Relaxed structures from a DFT study of InAlP2 (P-4m2) with Sn on 12.5% of the Al sites (1.4×10²¹ cm⁻³); ordered alloy, periodic array of neutral dopants, at the undoped r2SCAN lattice

They can include metastable forms, forms that only their symmetry keeps from distorting, and reference structures, such as a clean host or a free molecule. Many lattices were held, and may come from another functional.

A doped cell (Al7In8SnP16, net moment 0.8 μB), relaxed in r2SCAN on the undoped crystal's lattice:
{"group": "I-42m", "cell": {"a": 11.36, "c": 11.388}, "sites": [["Al", "2b", 0, 0, 0.5], ["Al", "4c", 0, 0.5, 0], ["Al", "8i", 0.2462, 0.2462, 0.5003], ["In", "16j", 0.001, 0.2534, 0.7473], ["P", "8i", 0.1231, 0.1231, 0.6145], ["P", "8i", 0.136, 0.136, 0.1237], ["P", "16j", 0.124, 0.3746, 0.888], ["Sn", "2a", 0, 0, 0]]}
